{"formula": "Si0.5Ge0.5(100) surface with OH on the Si atom and H on the Ge atom of every dimer, on alternating sides of the dimer row", "case": "etch step (*Ge)(*GeH)(*Si)Si(OH) + HBr(g) → (*Ge)(*GeH)SiBr(OH) + *SiH (HBr breaking the Si-Si back bond), at the Si that starts bonded to O at 1.66, Si at 2.36, Ge at 2.40 and Ge at 2.47 Å, whose 2.36 Å bond breaks, 1.22 nm² cell", "xc": "RPBE//r2SCAN+rVV10", "remark": "not checked against measurements; one random arrangement of the alloy", "reactant adsorption energy (negative if bound) [eV]": -0.09}
{"formula": "α-quartz SiO2(0001) surface with 9.7 F atoms/nm²", "case": "etch step (*O)2SiF2 + H2O(g) → (*O)SiF2(OH) + *OH (H2O breaking the Si-O back bond), 1.44 nm² cell", "xc": "rev-vdW-DF2//r2SCAN+rVV10", "remark": "not checked against measurements", "reactant adsorption energy (negative if bound) [eV]": -0.28, "E_rxn (product minus isolated reactants) [eV]": -0.15}
{"formula": "otherwise H-passivated Ge(001)-2×1 surface", "case": "reaction SiH2Cl2(g) → SiHCl2* + H* (dissociative adsorption) at the two atoms of one dimer (bare Ge and bare Ge), 2.56 nm² cell", "xc": "RPBE//r2SCAN+rVV10", "remark": "not checked against measurements", "adsorption energy before reaction (negative if bound) [eV]": 0.22, "energy change on going from the separated reactants to the product [eV]": -0.87}
{"formula": "Si(111):H with one H per top Si", "case": "etch step (*Si)Si(OH)3 + H2O(g) → *SiH + Si(OH)4(g) (H2O breaking the last Si-Si back bond), 1.15 nm² cell", "xc": "r2SCAN+rVV10", "remark": "not checked against measurements; the reference surface relaxed to a lower form", "adsorption energy before reaction (negative if bound) [eV]": -0.50, "ΔE (separated reactants → separated products) [eV]": -0.87, "ΔE from separated reactants to adsorbed products, prior to desorption [eV]": -1.12, "E_des of the gaseous product [eV]": 0.25}
{"formula": "H-covered 4H-SiC(0001) with bilayer steps", "case": "reaction SiCl2(g) + H* → SiHCl2* (insertion in a surface bond) at a surface C atom at a step's edge, 2.62 nm² cell", "xc": "RPBE//r2SCAN+rVV10", "remark": "not checked against measurements", "adsorption energy before reaction (negative if bound) [eV]": 0.21, "energy change on going from the separated reactants to the product [eV]": -0.17}